formula; space group; system; method; remark; result
4H-SiC; -; Ti incorporated on the C sublattice, 4H polytype, hexagonal (h) C site, charge +1, 1 unpaired electron, Ti relaxed off the site, like an interstitial beside a vacancy, no free-carrier scattering, averaged over directions; HSE06 (partly with r²SCAN force constants) + T-matrix and Boltzmann transport; "the same calculation in r2SCAN missed its lab check on dopants that give free carriers; the defect's scattering is probably a little low; leaves out scattering by the defect's spin or reorientation; from a small supercell, whose images affect the defect strongly"; "κL at 300 K with 1 × 10¹⁷ defects/cm³ 469 W/mK; phonon thermal conductivity at 300 K and a defect density of 1 × 10¹⁸ cm⁻³ 449 W/mK; κ_lat(300 K) at a defect concentration of 1×10¹⁹ cm⁻³ 342 W/mK; κL at 300 K with 1 × 10²⁰ defects/cm³ 171 W/mK"
C; Fd-3m; Re on C's site, charge +1, 2 unpaired electrons, no free-carrier scattering; PBEsol (partly with r²SCAN force constants) + T-matrix and Boltzmann transport; "the same calculation in r2SCAN missed its lab check on dopants that give free carriers; leaves out scattering by the defect's spin or reorientation; from a small supercell, whose images affect the defect strongly"; "κL at 300 K with 1 × 10¹⁷ defects/cm³ 2300 W/mK; phonon thermal conductivity at 300 K and a defect density of 1 × 10¹⁸ cm⁻³ 2120 W/mK; κ_lat(300 K) at a defect concentration of 1×10¹⁹ cm⁻³ 1370 W/mK; κL at 300 K with 1 × 10²⁰ defects/cm³ 401 W/mK"
monoclinic HfO₂; P2₁/c, #14; Er incorporated on the Hf sublattice, charge -1, no free-carrier scattering, 1e20 defects/cm³, axes a < b < c; PBEsol (partly with r²SCAN force constants) + T-matrix and Boltzmann transport; "the same calculation in r2SCAN missed its lab check on dopants that give free carriers; the defect's scattering is probably a little low; the host's anharmonic force constants fit less well than usual"; "lattice thermal conductivity along the a axis at 300 K 12.7 W/mK; κph (∥ b, T = 300 K) 14.6 W/mK; lattice thermal conductivity perpendicular to the ab plane at 300 K 10.9 W/mK"